Calculated properties

* Pd2SrAs2 in I4/mmm, tetragonal: r2SCAN compression modulus 90 GPa
* Bi2PtHf6 in P-62m, hexagonal: r2SCAN compression modulus 126 GPa
* vanadium phosphide in I41md, tetragonal: r2SCAN compression modulus 187 GPa
* V2ZnO4 in Cm, monoclinic: r2SCAN+U compression modulus 191 GPa
* Al4GaCuSe8 in P-42m, tetragonal: r2SCAN compression modulus 46 GPa
* Sc6SeS3 in P21/m, monoclinic: r2SCAN compression modulus 87 GPa
* InPtSi in P4/nmm, tetragonal: r2SCAN compression modulus 134 GPa
* GaInCu2Te4 in I-42m, tetragonal: r2SCAN+rVV10 compression modulus 55 GPa